Calculated properties

Within LAK on r2SCAN geometries, an O atom (neighbours Zn at 1.89 Å (which has 4 O), Zn at 1.94 Å (3 O), In at 2.05 Å (4 O), Zn at 2.33 Å (5 O); 3.89 Å from the defect) at an O vacancy holding one H (charge -1; as H on metal; the missing O was bonded to 1 In and 3 Zn; nearest metals In at 1.4 Å, Zn at 2.2 Å, Zn at 2.4 Å, Zn at 3.0 Å and In at 3.2 Å) in am-InGaZnO4 (remark: such values missed their lab check; a learned potential made the glass; metals trap two of the electrons, and in HSE06 such forms are almost never as stable as charge +1; includes a lasting rearrangement of the glass) is found to have an electric quadrupole coupling constant C_Q of the O-17 nucleus of 3.81 MHz and a ηQ of 0.77.